{"formula": "CaF2", "sg": "Fm-3m", "xc": "r2SCAN", "LTC in the direction of easiest heat flow at 300 K from the phonon Boltzmann equation at the r2SCAN level [W m⁻¹ K⁻¹]": 10.93, "lattice thermal conductivity enhancement on isotopic purification at 300 K (r2SCAN) [%]": 0.6}
{"formula": "Bi6IrO12", "sg": "R-3", "xc": "Meep, on r2SCAN with the gap of HSE06", "ER of the wire-grid polarizer (WGP) at 193 nm [dB]": 33.1, "pass-axis transmittance of the wire grid at 193 nm [%]": 26}
{"formula": "CInTiV", "sg": "P-3m1", "xc": "r2SCAN", "ρ_calc [g cm⁻³]": 6.62, "ΔE vs. competing phases [meV atom⁻¹]": 5, "E_coh per atom [eV atom⁻¹]": 5.44, "N(E_F) [per eV per atom]": 0.51}
{"formula": "O4RhSb", "sg": "I41md", "xc": "r2SCAN", "calculated electronic band gap [eV]": 0.74}
{"formula": "N3PSi", "sg": "Cc", "case": "temperature: 300", "xc": "Boltzmann equation in r2SCAN", "mean phonon thermal conductivity at 300 K calculated with the r2SCAN functional [W m⁻¹ K⁻¹]": 109.6, "κ_lat along the lowest-conductivity axis (T = 300 K, BTE, r²SCAN) [W m⁻¹ K⁻¹]": 101.72, "r2SCAN Boltzmann-transport lattice thermal conductivity anisotropy (highest/lowest direction) at 300 K": 1.18, "mean ratio of phonon line width to phonon frequency at 300 K (DFT-BTE, r2SCAN) [%]": 0.33, "fractional contribution of intermode tunnelling to κ_ph at T = 300 K from the phonon Boltzmann equation in r2SCAN [%]": 0.13}
{"formula": "rhombohedral alite (Ca3O5Si)", "case": "(0001) surface plane", "xc": "r2SCAN", "remark": "may be polar", "γ_surf [J m⁻²]": 1.29}
{"formula": "cubic antiperovskite INa3O", "xc": "HSE06", "calculated smallest direct gap [eV]": 3.47}
{"formula": "CLaO", "sg": "C2/m", "xc": "r2SCAN", "shear modulus of elasticity [GPa]": 27, "Young modulus [GPa]": 74}